Calculated properties

When an O atom (of a hydroxyl; neighbours Ga at 1.88 Å (which has 4 O), In at 2.18 Å (5 O); H at 0.988 Å; 0.99 Å from the defect) at interstitial H (charge +1; as a hydroxyl; nearest metals Ga at 2.3 Å, In at 2.8 Å, In at 2.9 Å, In at 3.2 Å and In at 3.3 Å) in low-density non-crystalline InGaZnO4 (mass density 5.53 g/cm³) (1 eV broadening, energy scale calibrated to ZnO's measured peak) is calculated with r2SCAN with a full core hole (remark: such values missed their lab check; a learned potential made the glass), the rising-edge energy at 0.25 Mb in the O K-edge absorption spectrum is 533.37 eV, the spectral centroid E_c of the oxygen K-edge absorption in the range 528 to 548 eV is 539.53 eV, the oxygen K-edge absorption peak energy (1st of 4 peaks) is 535.7 eV, the O K-edge absorption peak energy (2nd of 4 peaks) is 537.4 eV, the energy of the 3rd of 4 peaks in the O K-edge XAS spectrum is 538.8 eV and the energy of the 4th of 4 peaks in the oxygen K-edge X-ray absorption spectrum is 541.1 eV. We ran PBEsol on HSE06 geometries on Ga on Si's site next to interstitial H in α-quartz SiO2 (space group P3221) (charge +1, spin 1/2, about C1 symmetry, nucleus: Si with 4 O at 1.60 to 1.64 Å, 3.86 Å from the atom with the most spin) (remark: HSE06, which gave the structure, may spread the hole too far) and found that its net unpaired spin inside the atomic Voronoi polyhedron is -0.001 electrons.